DFT results

At the r2SCAN meta-GGA level, hexagonal Ti₂Si (P6₂22) shows a heat of formation of -0.69 eV atom⁻¹.
At the r2SCAN meta-GGA level, monoclinic Co₃₁Pt₉Cu₆Ge₂ (Cm) shows a heat of formation of -0.07 eV atom⁻¹.